Computed values

thermal ALD of HfSi on Si-terminated HfSi(210) (axes b < c < a) from HfF4, then SiH3Cl, doses: 10 Pa for 2 s then 100 Pa for 10 s, with 5 s purges by a mean-field microkinetic model on r2SCAN+rVV10//rev-vdW-DF2 (worse than guessing on published processes) (remark: this model missed its lab check; some by-products' volatility is assumed; no growth of HfSi; that may be false, as this functional puts deposition too far uphill) -> net areal density of Hf atoms added per cycle at 100 °C 0.00 atoms/nm², net areal density of Si atoms added per cycle at 100 °C 0.00 atoms/nm², net areal density of Hf atoms added per cycle at 200 °C 0.00 atoms/nm², net areal density of Si atoms added per cycle at 200 °C 0.00 atoms/nm², net areal density of Hf atoms added per cycle at 300 °C 0.00 atoms/nm², net areal density of Si atoms added per cycle at 300 °C 0.00 atoms/nm²